Computed values

r2SCAN meta-GGA predicts that TiFeBe$_4$ (space group P$\bar{3}$m1) has a bulk modulus of 132 GPa.
r2SCAN meta-GGA predicts that Mg$_2$AlTaO$_6$ (space group R3) has a bulk modulus of 178 GPa.
GGA-PBE predicts that Ti$_6$Si$_2$B (space group P$\bar{6}$2m) has a bulk modulus of 150 GPa.
r2SCAN meta-GGA predicts that YHfSn (space group Pnma) has a bulk modulus of 84 GPa.